Simulation summary

Sn-doped InAlP$_2$ (P-4m2, 1.4×10²¹ cm⁻³, 12.5% of Al sites substituted), ordered alloy phase, periodic dopants in the neutral charge state, undoped r2SCAN lattice vectors, spin-orbit effects omitted
functional: TASK on r2SCAN geometries
remark: not checked against measurements; its carriers are neither clearly free nor bound
computed average energy of the spin-majority Sn s gap state, referenced to the valence-band maximum: 2.12 eV
computed majority-spin Sn s gap-level bottom above the VBM: 1.94 eV
computed maximum energy of the majority-spin Sn s-derived gap states above the VBM: 2.23 eV
percent occupancy of the majority-spin Sn s level in the forbidden gap: 99 %
fraction of the majority-spin Sn s in-gap state localized on Sn: 29 %